First-principles data

## La2CoMnO6 in R-3
DFT-HSE06 results
calculated band gap: 2.4 eV

## C₃Ge₃Ta₄V₂ in C2/c, #15
DFT-r2SCAN results
electronic density of states at the Fermi level N(EF): 0.37 per eV per atom

## C₃P₃Ti₂V₄ in C2/c, #15
DFT-r2SCAN results
avg. Bader vol. (Ti): 8.3 Å3
avg. Bader vol. (V): 8.5 Å3
avg. Bader vol. (C): 11.7 Å3
avg. Bader vol. (P): 17.5 Å3

## CsMnIO6 in P312
DFT-r2SCAN results
average spin moment per Mn atom including induced moments: 3 Bohr magnetons

## AlCaYZn in P4mm, #99
DFT-r2SCAN results
main component Vzz of the EFG tensor at Zn: 2.10 ×10²¹ V/m²
EFG asymmetry (Zn): 0.00
absolute value of the nuclear quadrupole coupling constant of zinc: 6.20 MHz
highest-frequency Zn NQR line: 1.86 MHz
main component Vzz of the EFG tensor at Al: -1.08 ×10²¹ V/m²
EFG asymmetry (Al): 0.00

## B₁₄Ho₄Ni in P4/mnc, #128
DFT-r2SCAN results
average interband dielectric loss factor ε″ over the 800–2500 nm band: 31

## La8Si5Bi in I-4
DFT-r2SCAN results
ε″ (interband, 3 eV): 14
ε″ (interband, 5 eV): 8.0

## Cd₃Cl₈Cs₂ in C2/m, #12
r2SCAN+rVV10 results
electron density-of-states effective mass: 0.47 m_e
effective conduction band density of states (300 K): 8.1e+18 cm^-3
energy difference between the first and second conduction bands: 1.23 eV
hole mass: 15 m_e
effective hole mass for density of states calculations: 15 m_e
valence band effective density of states Nv at 300 K: 1.5e+21 cm^-3

## Bi₅La₉O₅ in P4/n, #85
r2SCAN+rVV10 results
V/N: 27 Å^3/atom

## RuSbTe in Pmn2₁, #31
DFT-r2SCAN results
spectral reflectance R(λ) at 450 nm: 49 %
spectral reflectance R(λ) at 550 nm: 44 %
spectral reflectance R(λ) at 633 nm: 42 %
spectral reflectance R(λ) at 650 nm: 41 %

## CrF₆SnZn in Cc, #9
r2SCAN+U results
formation energy from the elements: -2.5 eV/atom

## PaRb₃Se₆Sr₂ in C2/m, #12
r2SCAN+rVV10 results
Rb 4p electron count per atom (filled states): 6.0
DOS-weighted average of E − E_VBM over occupied Rb 4p states: -10.10 eV
Pa 6d electron count per atom (filled states): 2.8
Pa 5f electron count per atom (filled states): 1.7
DOS-weighted average of E − E_VBM over occupied Pa 5f states: -0.59 eV
Se 4p electron count per atom (filled states): 5.0

## AlBi₂O₆Sc in P2₁/c, #14
DFT-r2SCAN results
main component Vzz of the EFG tensor at Bi: -14.1 ×10²¹ V/m²
EFG asymmetry (Bi): 0.22
absolute value of the nuclear quadrupole coupling constant of bismuth: 144 MHz
highest-frequency Bi NQR line: 24.0 MHz
main component Vzz of the EFG tensor at Sc: 0.27 ×10²¹ V/m²
EFG asymmetry (Sc): 0.85

## Al₅LaPd in P4/mmm, #123
DFT-r2SCAN results
Al 3p electron count per atom (filled states): 2.0
mean energy of the filled aluminum 3p states measured from the Fermi level: -3.36 eV

## Ge₂MgO₆Sr in C2/c, #15
DFT-r2SCAN results
main component Vzz of the EFG tensor at Sr: 8.42 ×10²¹ V/m²
EFG asymmetry (Sr): 0.07
absolute value of the nuclear quadrupole coupling constant of strontium: 62.1 MHz
highest-frequency Sr NQR line: 10.3 MHz
main component Vzz of the EFG tensor at Mg: -3.09 ×10²¹ V/m²
EFG asymmetry (Mg): 0.06

## BaCuAgAs2 in I-4m2
DFT-r2SCAN results
As 4s electron count per atom (filled states): 1.8
mean energy of the filled arsenic 4s states measured from the Fermi level: -11.22 eV
As 4p electron count per atom (filled states): 4.2
mean energy of the filled arsenic 4p states measured from the Fermi level: -3.33 eV